Computed values

Calculations on stannous telluride (SnTe) (#62) with r2SCAN+rVV10 yield a formation enthalpy of -0.3 eV per atom. Experimentally, SnTe (NaCl structure (B1), Fm-3m) has a formation enthalpy of -61.2 kJ/mol (298 K).

With PBEsol, we obtain for LiHf2Os3Si3 (Amm2) a magnetic moment of 0.0 μB per atom.